## gas-phase protolysis MoH2(EtCp)2 + HCl → MoH2(EtCp)Cl + EtCpH, EtCpH: 1-ethylcyclopentadiene
transition-state theory with Eckart tunneling on ωB97M-V//ωB97X-D3(BJ) results
remark: this method missed its lab check on rates
log10 of the per-collision reaction probability at 100 °C in the high-pressure limit: -20.5
log10 of the per-collision reaction probability at 200 °C in the high-pressure limit: -17.2
log10 of the per-collision reaction probability at 300 °C in the high-pressure limit: -15.0
log10 of the per-collision reaction probability at 400 °C in the high-pressure limit: -13.4

## Zn4SeS3 in P-43m, B on Se's site, an ordered alloy
G0W0@r2SCAN + r2SCAN relaxation energies results
remark: a charge may not be stable; an unsure finite-size correction; the host's gap may be too narrow; not converged with the cell's size; not checked against measurements
(+5/+3) CTL above the VBM: 0.07 eV

## HfZrO₄ in Cmmm, La incorporated on the Zr sublattice (La_Zr)
HSE06 results
remark: less sure for a partly filled d or f shell; the host's gap may be too narrow; not checked against measurements
(+1/−1) CTL above the VBM: 0.64 eV

## CCCHO* → CCCO* + H* on Rh(100)
rev-vdW-DF2 results
remark: this method missed its lab check
activation energy from the adsorbed reactant: 0.97 eV

## amorphous In-Ga-Zn oxide (In:Ga:Zn = 2:1:2), Zn atom (bonded to 4 O and 1 H; to 4 O without the defect; 2.12 Å from the defect) at an O vacancy with one H 2.1 Å away (charge -1; as H on metal; the missing O was bonded to 3 In and 1 Zn; the metals nearest to the vacant site are Zn at 1.7 Å, In at 1.7 Å, In at 2.1 Å, In at 2.6 Å and Zn at 3.6 Å)
r²SCAN results
remark: such values missed their lab check; a learned potential made the glass; it may ionize in a larger cell; metals trap two of the electrons, and in HSE06 such forms are almost never as stable as charge +1
nuclear quadrupole coupling constant C_Q of ⁶⁷Zn: 18.7 MHz
EFG tensor asymmetry: 0.85

## gaseous Fe(CO)3, name: tricarbonyliron
G0W0@ωB97X-D3(BJ)//ωB97X-D3(BJ) results
remark: not checked against measurements
E_B of occupied level 1 (numbered from the HOMO, degenerate levels grouped): 7.2 eV
E_B of occupied level 2 (numbered from the HOMO, degenerate levels grouped): 7.4 eV
E_B of occupied level 3 (numbered from the HOMO, degenerate levels grouped): 7.7 eV
E_B of occupied level 4 (numbered from the HOMO, degenerate levels grouped): 8.5 eV
E_B of occupied level 5 (numbered from the HOMO, degenerate levels grouped): 8.8 eV
E_B of occupied level 6 (numbered from the HOMO, degenerate levels grouped): 8.8 eV

## zinc-blende SiGe in F-43m, P on Si's site next to a vacancy of Si, an ordered alloy, net spin 2 μB at charge -1 and 1 μB at charge -2
r²SCAN results
remark: the same atoms are lower as another defect; the spin is unsure; other motions may carry the capture; such barriers missed their lab check, and real ones can be far lower
Marcus barrier for hole capture in charge state -2: 0.52 eV

## tetragonal P42/nmc Hf₀.₅Zr₀.₅O₂ with Mg substituting 6.25% of the cation sites and charge-compensating vacancies on 3.12% of the O sites, in-plane cell vectors of the polar phase's (111) plane scaled by -2% biaxial strain, own orientation of lowest energy, one special quasi-random Hf₁₅Zr₁₅Mg₂O₆₂ cell
r2SCAN+rVV10 results
remark: this method missed its lab check; the tetragonal cell is distorted, and is tetragonal only on average
mean static relative permittivity at constant strain: 35.2
static permittivity normal to the film at fixed strain, with its fourfold axis at about 55° to the film's normal: 28.3
ε_min^S (static, smallest principal value): 20.1
intermediate principal value of the clamped static dielectric tensor: 29.9
largest principal static relative permittivity ε^S: 55.7

## a-InGaZnO (In:Ga:Zn = 1:4:1), Zn atom (bonded to 4 O; to 5 O without the defect; 3.26 Å from the defect) at interstitial H (charge +1; as a hydroxyl; nearest metals Ga at 2.3 Å, Ga at 2.4 Å, Zn at 2.5 Å, Zn at 2.6 Å and Ga at 3.1 Å)
HSE06 on r2SCAN geometries results
remark: such values missed their lab check; a learned potential made the glass
nuclear quadrupole coupling constant C_Q of ⁶⁷Zn: 25.1 MHz

## Co substituting for Si at the (131) twin boundary in C54 TiSi2, 1.37 solute atoms per nm², with a the shortest axis and c the longest
PBEsol + Landauer transport results
remark: the same calculation in r2SCAN missed its lab check on pure metals' clean boundaries; may not be converged
change in specific resistance relative to the clean grain boundary: 0.020 fΩ m²
RA: 1.94 fΩ m²
mean electron reflectivity: 54.7 %
G/A (Landauer): 0.2822 ×10¹⁵ S/m²

## polar o-HfO₂ with 6.25% of the cations replaced by La and 1.56% of the O sites left vacant as compensation, ε = -3% (biaxial), (001) film, Hf₃₀La₂O₆₃ SQS supercell, uniform P reversal, spacer and polar layers trading places
LDA results
remark: not checked against measurements
ferroelectric switching barrier: 74.2 meV per formula unit
E_reversed − E_initial (dopants fixed in place): 47.1 meV per formula unit
½ΔP on switching, c-axis component: 60.2 μC cm⁻²

## amorphous Ga-Zn-O with Ga:Zn = 1:1, O atom (bonded to 2 Ga and 1 Zn; 2.50 Å from the defect) at interstitial H (charge -1; as H on metal; nearest metals Zn at 1.7 Å, Zn at 1.7 Å, Zn at 2.8 Å, Zn at 3.1 Å and Ga at 3.2 Å)
r²SCAN results
remark: such values missed their lab check; a learned potential made the glass; usually not the lowest form at this charge
¹⁷O quadrupolar coupling constant C_Q: 5.47 MHz
EFG tensor asymmetry: 0.44

## AlN, Ga-Zn pair (Ga_Al–Zn_Al), charge 0, spin 1/2, about Cs symmetry, nucleus: Al with 4 N at 1.89 to 1.90 Å, 2.89 Å from the atom with the most spin
HSE06 results
remark: the isotropic part lacks core polarization
smallest-magnitude principal component of A(²⁷Al): 5.95 MHz
principal ²⁷Al hyperfine coupling of second-largest magnitude: 5.96 MHz
largest-magnitude principal component of A(²⁷Al): 7.12 MHz

## a layer of atomic N on the Si-terminated hexagonal MoSi2(10-11) surface, 5.6 N atoms/nm²
rev-vdW-DF2 results
remark: this method missed its lab check on pure metals; the layer reconstructs the surface, and other reconstructions may be lower; metastable, as a structure with another adatom moved lies lower
average adsorption energy per N atom relative to NH₃(g) − 3/2 H₂(g), negative if exothermic: 0.06 eV

## aqueous half-reaction [Cu(NO3)3(H2O)3]⁻ + e⁻ ⇌ [Cu(NO3)3(H2O)]²⁻ + 2 H2O, ligand, in any protonation state: nitrate
r2SCAN-D4/SMD//B3LYP-D4 with 12 explicit outer waters results
remark: the method's mean absolute error on like measurements is 0.30 V
standard electrode potential relative to the standard hydrogen electrode (SHE): -0.06 V

## amorphous In-Ga-O with In:Ga = 3:1, O atom (bonded to 3 In at 2.05 to 2.12 Å), defect-free quenched configuration #5
r2SCAN with semicore states results
remark: such values missed their lab check; a learned potential made the glass
¹⁷O quadrupolar coupling constant C_Q: 4.53 MHz

## V_O–H pair near the amorphous HfO₂/1L WS₂ heterointerface, d_int = 1.1 Å (in a-HfO₂, from interface #1)
HSE06+D3(BJ) results
remark: one site in one model; not checked against measurements
E_b(H) at constant q = +1 (vs. free H atom, E_b > 0 means bound): 3.83 eV

## amorphous HfO₂ surface at a coverage of 6.7 OH per nm², F atom (bonded to Ta; one of 3 alike) of intact adsorbed TaF5, at a coverage of 0.84/nm²
PBEsol ΔSCF on r2SCAN+rVV10 geometries results
remark: its lab check passed, but had no case like this; one small patch, and a learned potential made the glass
F 1s binding energy (referenced to the vacuum level of the adsorbate-free surface, calibrated to one measured line): 689.70 eV

## the reaction Ti(N(CH3)2)3Cp(g) + SiH4(g) → TiSi(s) + 3 CH3NCH2(g) + 5/2 C2H4(g) + H2(g)
RPBE//rev-vdW-DF2 results
remark: this method missed its lab check, putting depositions too far uphill
ΔE_elec of reaction: 2.71 eV
reaction free energy at 200 °C with each gas at 1 bar: -0.91 eV
reaction free energy at 300 °C with each gas at 1 bar: -1.61 eV
reaction free energy at 400 °C with each gas at 1 bar: -2.30 eV

## clean InAs(110), N atom (in NH2; bonded to 2 H, and to In of the surface) of the adsorbed product of the step NH3 → NH2* + H* (NH3 dissociates at a bond to H), at a coverage of 0.64/nm²
r2SCAN+rVV10 results
remark: the product may have lower forms
internuclear distance of the nitrogen-hydrogen bond: 1.02 Å
adsorbate–substrate bond distance d(N–In): 2.07 Å
Δz above the uppermost heavy atom of the adsorbate-free surface: 1.5 Å

## amorphous In-Zn-O with In:Zn = 2:1, O atom (bonded to 1 In and 3 Zn; 2.74 Å from the defect) at interstitial H (charge -1; as H on metal; nearest metals In at 1.9 Å, In at 2.0 Å, In at 2.2 Å, In at 3.0 Å and Zn at 3.3 Å)
r²SCAN results
remark: such values missed their lab check; a learned potential made the glass; usually not the lowest form at this charge; includes a lasting rearrangement of the glass
¹⁷O quadrupolar coupling constant C_Q: -1.92 MHz
EFG tensor asymmetry: 0.79

## H out-diffusion at the Mo(100) surface, 1.3 H atoms/nm², from the most stable subsurface site within 2.15 Å of the surface to the most stable surface site, tunneling neglected
r2SCAN+rVV10 + harmonic transition-state theory on rescaled rev-vdW-DF2 geometries and vibrations results
remark: the same calculation in rev-vdW-DF2 missed its lab check; rough, as the saddle is mainly a motion of other atoms
common logarithm of the first-order rate constant (s⁻¹) at 200 °C: 12.0
common logarithm of the first-order rate constant (s⁻¹) at 300 °C: 12.2
common logarithm of the first-order rate constant (s⁻¹) at 400 °C: 12.4

## reaction Cu(dmap)2* → Cu(dmap)* + dmap* on Al-terminated θ-CuAl2(001) precovered with 10.9 O per nm², 1.83 nm² cell, dmap: 1-dimethylamino-2-propoxide
optB88-vdW//rev-vdW-DF2 results
remark: this method puts whole depositions too far uphill; the surface itself rearranges; the layer rearranges into a higher form than its reference, and a lower one may exist; an adsorbed state may be short-lived; it may split as it lands; the layer rearranges into a lower form than its reference; the layer has a lower arrangement that the search missed
reaction energy at infinite separation of the adsorbed species: -2.44 eV

## Mg₃CdTe₄ in P4̄3m, N incorporated on the Te sublattice (N_Te), chemically ordered alloy, elemental reservoirs (Δμ_i = 0 for all species)
HSE06 results
remark: a lower state may be missing; not checked against measurements
formation energy for E_F in the middle of the band gap: 2.33 eV
lowest-formation-energy charge state at midgap: -1 e
formation energy in the +1 charge state with the Fermi level at the valence band maximum: 3.11 eV
formation energy in the 0 charge state with the Fermi level at the valence band maximum: 3.35 eV
formation energy in the -1 charge state with the Fermi level at the valence band maximum: 3.71 eV

## IrSi in Pnma, I bound to the Si vacancy, I adjacent to 6 Ir and 4 Si, including the cost of creating the Si vacancy, relative to gas-phase I2 and pure silicon
RPBE on rescaled r2SCAN geometries results
remark: not checked against measurements
dissolution energy neglecting zero-point vibrations: 4.24 eV
impurity solution energy after r2SCAN zero-point correction: 4.27 eV

## slab of Ge(111) whose top-layer atoms are each capped with one H, etch step (*Ge)Ge(OH)3 + H2O(g) + NH3(g) → *GeH + Ge(OH)4(g) + NH3(g) (H2O breaking the last Ge-Ge back bond, with NH3 as the proton's relay; once the site has reacted with 2 H2O), 1.25 nm² supercell
HSE06-D3(BJ)//r2SCAN+rVV10 results
remark: its k-points omit Γ, so the gap may be too wide
computed thin-slab energy gap before the reaction step, taking surface states into account: 1.86 eV
E_HOMO − E_vac of the slab before reaction: -4.91 eV
pre-reaction lowest unoccupied energy level of the slab with respect to vacuum: -3.05 eV

## bare anatase-phase TiO₂ (101) substrate, C atom (in C9H21O3Ti; bonded to 3 H and C; one of 6 alike) of the adsorbed product of the step Ti(OiPr)4 → Ti(OiPr)3* + OiPr*, at a coverage of 0.86/nm²
HSE06 ΔSCF on r2SCAN+rVV10 geometries results
remark: not checked against measurements; the product may have lower forms
core-level C 1s binding-energy shift (relative to C bonded to 3 H and C in gaseous Ti(OiPr)4): 0.18 eV

## amorphous In-Ga-O with In:Ga = 1:5, O atom (bonded to 1 In and 2 Ga at 1.83 to 2.14 Å), defect-free quenched configuration #4
r2SCAN with semicore states results
remark: such values missed their lab check; a learned potential made the glass
¹⁷O quadrupolar coupling constant C_Q: 3.97 MHz

## parallel bilayer of GaSe-type AlSe midway between AbbA BccB and AbbA CaaC stacking, atomic planes listed from the bottom, A/B/C for anions and a/b/c for cations
LDA results
remark: not checked against measurements
stacking energy relative to AbbA BccB: 12.21 meV per unit cell
interlayer distance between facing atomic planes: 3.298 Å

## α-Al₂O₃, Hf-Hf pair (Hf_Al–Hf_Al), charge 0, spin 1, about Ci symmetry, nucleus: Al with 6 O at 1.77 to 2.03 Å, 3.32 Å from the atom with the most spin, mean of 2 alike
r2SCAN on HSE06 geometries results
remark: the ground state is unsure; the isotropic part lacks core polarization
²⁷Al isotropic hyperfine coupling constant: 14.6 MHz
²⁷Al anisotropic hyperfine constant b (A∥ = a + 2b): 0.94 MHz

## VN in P6̄m2, Mn diffusing by the vacancy mechanism, occupying the V lattice site, associated with a missing V atom
PBEsol on r2SCAN geometries results
local magnetic moment on Mn in the most stable configuration: 1.67 Bohr magnetons

## Al₃Sc in Pm3̄m, L1_2 structure, uniaxial compression along [111], all other stress components relaxed
r²SCAN results
compressive Cauchy stress at a compressive strain of 12%: 30.8 GPa